Simulation summary

According to HSE06 hybrid DFT, RbLuZnO3 in #63 has a calculated least direct gap of 4.41 eV and a calculated band gap with spin-orbit coupling of 4.27 eV.

According to HSE06 hybrid DFT, BaSrMgP2 in #36 has a calculated least direct gap of 1.83 eV and a calculated band gap with spin-orbit coupling of 1.62 eV.

According to HSE06 hybrid DFT, CsCaBiCl6 in P312 has a calculated least direct gap of 5.12 eV, a calculated band gap with spin-orbit coupling of 3.88 eV and a calculated least direct gap with spin-orbit coupling of 3.90 eV.

According to r2SCAN meta-GGA, K2TlNpO5 in #71 has a calculated least direct gap of 1.24 eV and a calculated band gap with spin-orbit coupling of 0.78 eV.

At the HSE06 hybrid DFT level, Ba3CoN3 in #176 shows a calculated least direct gap of 0.39 eV.

According to HSE06 hybrid DFT, CsHoMnCl6 in #149 (remark: 4f levels left out) has a calculated least direct gap of 5.59 eV.

At the HSE06 hybrid DFT level, C36H28CuN2O2 in #2 shows a calculated least direct gap of 2.84 eV.

According to HSE06 hybrid DFT, YCuSnSe3 in #11 has a calculated least direct gap of 1.84 eV, a calculated band gap with spin-orbit coupling of 1.66 eV and a calculated least direct gap with spin-orbit coupling of 1.82 eV.

According to HSE06 hybrid DFT, NaCuUSe3 in #63 has a calculated least direct gap of 2.21 eV.

At the HSE06 hybrid DFT level, Tl3IBr2 in #71 shows a calculated least direct gap of 2.56 eV, a calculated band gap with spin-orbit coupling of 2.27 eV and a calculated least direct gap with spin-orbit coupling of 2.27 eV.

At the HSE06 hybrid DFT level, Li7MoO6 in P1 shows a calculated least direct gap of 1.87 eV.

According to r²SCAN+rVV10, SeAtCl in P1 has a calculated least direct gap of 1.27 eV, a calculated band gap with spin-orbit coupling of 1.13 eV and a calculated least direct gap with spin-orbit coupling of 1.13 eV.

According to r²SCAN+rVV10, Si(NH2)2F2 in C2/m has a calculated least direct gap of 6.39 eV.

At the HSE06 hybrid DFT level, Mg2FeO3 in #8 shows a calculated least direct gap of 3.38 eV.

According to HSE06 hybrid DFT, NaUBr6 in #15 has a calculated least direct gap of 2.98 eV.

At the HSE06 hybrid DFT level, RaZnAm2O5 in #140 shows a calculated least direct gap of 2.62 eV.